Formula	Symmetry	Case	Method	Remark	Result	observed
ScGeSe$_{3}$	Cmc2$_{1}$, orthorhombic	+1% biaxial strain in the (010) plane, other dimensions held	r2SCAN+rVV10	without LO-TO splitting	highest optical phonon frequency at Γ 280 cm^-1	-
CaIn$_{2}$Sn$_{2}$	P$\bar{3}$m1, trigonal	-	r²SCAN	-	E$_{form}$ -0.32 eV per atom	-
SnSe (tin selenide)	P6$_{3}$mc, hexagonal	-	optPBE-vdW	-	E$_{form}$ -0.41 eV per atom	SnSe (Pnma): formation enthalpy = -88.6 kJ/mol
Mo$_{2}$O$_{2}$Br$_{7}$Cl	P1, triclinic	-	HSE06+D3(BJ)	-	conduction-band effective mass 0.98 m_e	-
Hf$_{2}$RuPd	Fm$\bar{3}$m, cubic	-	GGA-PBEsol	-	incompressibility 187 GPa	-
Bi2WO6	Aea2	-	evGW0@r2SCAN	-	computed VBM–CBM gap 3.71 eV	-
TiRh$_{4}$Al$_{3}$	P4/mmm, tetragonal	-	r²SCAN	-	E$_{form}$ -1.12 eV per atom	-
Pd$_{3}$Cu$_{2}$	R$\bar{3}$m, rhombohedral	at 8 GPa	GGA-PBEsol	-	cell volume per atom 12.9 Å³ per atom	-